Calculated properties

We ran r2SCAN+rVV10 on LaWN₃(11-20) (R3c, no. 161) and found that its ionization energy is 5.47 eV.
When antifluorite Mg₂Ge(111) (Fm-3m, no. 225) is calculated with r2SCAN, the ionization energy is 3.32 eV.
When the (10-12) surface of Ba3(BO3)P (P63/mmc) is calculated with r2SCAN+rVV10, the ionization energy is 1.87 eV.
We ran r2SCAN+rVV10 on K2NiF4-type Ba₂SnO₄(001) and found that its ionization energy is 3.90 eV.
We ran r2SCAN+rVV10 on the (110) surface of Cd2Sb2AsI (C2/c) and found that its ionization energy is 5.04 eV.
We ran r2SCAN+rVV10 on Sb₂TeBr(0001) (R-3m, no. 166) and found that its ionization energy is 5.34 eV.
We ran r2SCAN on pyrite-type PtSb₂(100) (Pa-3, no. 205) and found that its ionization energy is 4.79 eV.
When B8 BaO(11-24) is calculated with r2SCAN, the ionization energy is 3.14 eV. Measurements on BaO (Fm-3m) find an ionisation energy of 5 eV (photoemission threshold).
When Cs₂Hf₂O₅(001) (C2/m, no. 12) is calculated with r2SCAN, the ionization energy is 4.57 eV.
We ran r2SCAN+rVV10 on BeSnAsP(010) (Cc, no. 9) and found that its ionization energy is 5.23 eV.
When Li₂CdGeO₄(010) (Pmn2₁, no. 31) is calculated with r2SCAN, the ionization energy is 6.43 eV.
When Ba₈Zr₃Sb₄O₂₄(0001) (P-3m1, no. 164) is calculated with r2SCAN, the ionization energy is 4.75 eV.
We ran r2SCAN on Ga₄SnO₈(20-1) (C2/m, no. 12) and found that its ionization energy is 8.06 eV.
We ran r2SCAN on MgZn₂P₂(0001) (P-3m1, no. 164) and found that its ionization energy is 4.50 eV.
We ran r2SCAN on Lu₄Hf₃O₁₂(111) (P-1, no. 2) and found that its ionization energy is 6.37 eV.
When MgZrN₂(10-14) (R-3m, no. 166) is calculated with r2SCAN, the ionization energy is 4.19 eV.
When K₃Y(BO₃)₂(100) (Pnnm, no. 58) is calculated with r2SCAN, the ionization energy is 3.61 eV.
When Zn₂TiO₄(100) (C2/m, no. 12) is calculated with r2SCAN, the ionization energy is 6.20 eV.
We ran r2SCAN on ZnBeSe₂(102) (I-42d, no. 122) and found that its ionization energy is 6.12 eV.
We ran r2SCAN on Na₂EuGeS₄(100) (I-42m, no. 121) and found that its ionization energy is 4.04 eV.
When NaNi₃O₆(001) (C2/m, no. 12) is calculated with r2SCAN, the ionization energy is 3.19 eV.
We ran r2SCAN on Sm₆RuO₁₂(0001) (R-3, no. 148) (remark: 4f levels left out) and found that its ionization energy is 5.50 eV.
When ordered Mg₀.₅Zn₀.₅Se₀.₅S₀.₅(11-20) (P3m1, no. 156) is calculated with r2SCAN+rVV10, the ionization energy is 6.19 eV.
When the (001) surface of Ca4CoNi2C5 (C2/m) is calculated with r2SCAN+rVV10, the ionization energy is 2.11 eV.
We ran r2SCAN on Al₆Ge₅(01-12) (R-3c, no. 167) and found that its ionization energy is 4.64 eV.
When RbAlF₄(001) (P4/mbm, no. 127) is calculated with r2SCAN+rVV10, the ionization energy is 6.18 eV.
We ran r2SCAN+rVV10 on the (110) surface of Zr3O3N2 (Cmcm) and found that its ionization energy is 5.07 eV.
When LiSrMgSiN₃(11-2) (C2/m, no. 12) is calculated with r2SCAN, the ionization energy is 3.20 eV.
We ran r2SCAN+rVV10 on LaBiTe(001) (Pnma, no. 62) and found that its ionization energy is 4.17 eV.
We ran r2SCAN+rVV10 on Pr₃Si₂S₈I(20-1) (C2/c, no. 15) (remark: 4f levels left out) and found that its ionization energy is 6.45 eV.
When the (0001) surface of Y6TeO12 (R-3) is calculated with r2SCAN+rVV10, the ionization energy is 6.29 eV.
When PbYCuS₃(001) (Pnma, no. 62) is calculated with r2SCAN+rVV10, the ionization energy is 4.34 eV.